Compound & Symmetry & System & Functional & Remark & Result \\
\hline
rock-salt magnesium oxide & Fm-3m & diffusion of interstitial Br, 1+ charge state & r2SCAN & The lowest form's or the saddle's largest moves, in the smaller cell and then in HSE06, add up to over 0.8 Å, so HSE06's value is less sure & migration barrier (in all three dimensions) 2.20 eV \\
3C-silicon carbide & - & diffusion of interstitial Co, 1+ charge state, unpaired electrons: 2 & RPA+ on r2SCAN's orbitals & this method missed its lab check & migration barrier (in all three dimensions) 2.27 eV \\
zinc-blende boron nitride & F-43m & diffusion of interstitial S, 2+ charge state, unpaired electrons: 2 & HSE06 & If the spin changes on the way, to 0 unpaired electrons, the barrier in r2SCAN could be as low as 4.10 eV; If the spin changes on the way, to 0 unpaired electrons, the barrier in HSE06 could be as low as 4.08 eV & migration barrier (in all three dimensions) 4.94 eV \\
β-gallium oxide & C2/m & diffusion of interstitial Zr, 4+ charge state & r2SCAN & In r2SCAN a form with the displaced host atom further from the guest, or the host further rearranged, lies up to 0.2 eV below the lowest compact form & migration barrier (along [0 1 0]) 1.42 eV; upper bound on the migration barrier (within the (1 0 0) plane) 2.01 eV; upper bound on the migration barrier (in all three dimensions) 2.35 eV \\
Ba3SrTi4O12 & I4mm & O migration by the vacancy mechanism, charge: -2, path: the easiest & r2SCAN on a learned potential's paths & - & migration barrier 0.81 eV \\
SiGe & - & Ga migration by the interstitial mechanism, ordered zinc-blende, charge +1 & HSE06 & - & migration barrier (in all three dimensions) 1.47 eV \\
wurtzite gallium nitride & P63mc & diffusion of interstitial Ge, 2+ charge state & HSE06 & - & migration barrier (within the (0 0 1) plane) 0.85 eV \\
zinc-blende gallium phosphide & - & diffusion of interstitial K, 1+ charge state & RPA+ on HSE06's orbitals & - & migration barrier (in all three dimensions) 1.23 eV \\